DFT results

Formula, Space group, Method, Second-order elastic constant C44 [GPa], Poisson's ratio from the Hill-averaged bulk and shear moduli, Polycrystalline longitudinal elastic wave velocity v_l [km s⁻¹], Transverse acoustic velocity v_T in polycrystalline form [km s⁻¹], Debye temperature from elastic constants [K]
TiRuPtSn intermetallic, Imm2, MACE-MPA-0 (machine-learned potential), 54.24, 0.346, 4.899, 2.380, 315.7